Simulation summary

PtNiAl<sub>2</sub> in Pmn2<sub>1</sub>, No. 31; DFT-PBE; lattice constant a: 4.142 Å; lattice constant b: 5.218 Å; lattice constant c: 5.205 Å; density: 9.084 g/cm³; mean distance to the nearest neighbour: 2.510 Å; shortest distance between two atoms: 2.479 Å
(110)-oriented Ti<sub>2</sub>AuCu surface in P4mm, No. 99, film thickness 6.8 Å; DFT-r2SCAN; work function: 4.47 eV